| Crystal | Symmetry | Case | Functional | Electron affinity [eV] |
|---|---|---|---|---|
| As5 B1 Ga2 In2(11-20) | R3m | thickness t = 6.0 Å | r²SCAN | 4.39 |
| monoclinic AlNbO4(110) | - | thickness t = 3.6 Å | GGA-PBEsol | 3.53 |
| S4 Te1 Zr1 | - | Zr_Te[0] center in a sheet, 36-atom supercell | r²SCAN | 4.79 |
| Ba2 Bi1 Hg1 Sb1(100) | Cmc21 | thickness t = 7.4 Å | r²SCAN | 2.75 |